Crystal & System & Theory & Remark & Result \\
\hline
Si(100)-(2×1), with one H on each dimer atom & band of the C-H stretch of CH2 bonded to C and N (the lower in wavenumber of 2 such; 2 modes per cell) at the reacting site after the step Si-H* + Hf(NEtMe)4 → Si-Hf(NEtMe)3* + HNEtMe, 1.2 nm² cell & r2SCAN+rVV10 & the product may have lower forms & harmonic wavenumber of the band's lowest mode 2940 cm-1; harmonic wavenumber of the band's highest mode 2949 cm-1; harmonic wavenumber (as seen by a field normal to the surface) 2949 cm-1; harmonic wavenumber (as seen by a field parallel to the surface) 2941 cm-1 \\
low-cristobalite SiO2(101) (single-silanol coverage: 4.9 nm⁻²) & band of the antisymmetric deformation of CH3 bonded to O (4 modes per cell) at the reacting site after the step O-H* + SiPh(OMe)3 → O-SiPh(OMe)2* + MeOH, in-plane cell area of 1.6 nm² & r2SCAN+rVV10 & such values missed their lab check in r2SCAN+rVV10; the product may have lower forms & harmonic wavenumber of the band's lowest mode 1480 cm-1; harmonic wavenumber of the band's highest mode 1490 cm-1 \\
(2×1)-reconstructed Ge(100) surface with each dimer capped by one OH and one H and all OH on the same side of the row & band of the skeletal bend at N bonded to two C and Hf (mixed with the skeletal bend at Hf bonded to three N and O; rock of CH3 bonded to C; 2 modes per cell) at the reacting site after the step O-H* + Hf(NEtMe)4 → O-Hf(NEtMe)3* + HNEtMe, in-plane cell area of 1.3 nm² & r2SCAN+rVV10 & the product may have lower forms & harmonic wavenumber of the band's lowest mode 423 cm-1; harmonic wavenumber of the band's highest mode 449 cm-1 \\
(0001)-oriented β-Si3N4 with 6.0 NH2 and 6.0 NH surface species per nm² & band of the antisymmetric C-H stretch of CH3 bonded to Si (4 modes per cell) at the reacting site after the step N-H* + SiMe3(NMe2) → N-SiMe2(NMe2)* + CH4, in-plane cell area of 1.5 nm² & r2SCAN+rVV10 & such values missed their lab check in r2SCAN+rVV10; the product may have lower forms & harmonic wavenumber of the band's lowest mode 3078 cm-1; harmonic wavenumber of the band's highest mode 3094 cm-1 \\
hydroxylated α-Al2O3(0001), with 15.3 bridging OH per nm² & band of the O-H stretch of hydrogen-bonded OH bonded to two Al (the higher in wavenumber of 2 such; 2 modes per cell) at the reacting site after the step O-H* + O-MoF5* → (O)2MoF4* + HF (earlier: MoF6 binds at O-H and loses F as HF), 1.4 nm² cell & r2SCAN+rVV10 & such values missed their lab check in r2SCAN+rVV10; the product may have lower forms & harmonic wavenumber of the band's lowest mode 3646 cm-1; harmonic wavenumber of the band's highest mode 3664 cm-1 \\
hydroxylated (-111) face of monoclinic-phase HfO2 with singly coordinated OH at 2.3 nm⁻² and bridging OH at 2.3 nm⁻² & band of the rock of CH3 bonded to Si (the highest in wavenumber of 3 such; 3 modes per cell) at the reacting site after the step O-H* + SiMe3(NMe2) → O-SiMe3* + HNMe2, in-plane cell area of 1.3 nm² & r2SCAN+rVV10 & such values missed their lab check in r2SCAN+rVV10; the product may have lower forms & harmonic wavenumber of the band's lowest mode 833 cm-1; harmonic wavenumber of the band's highest mode 849 cm-1 \\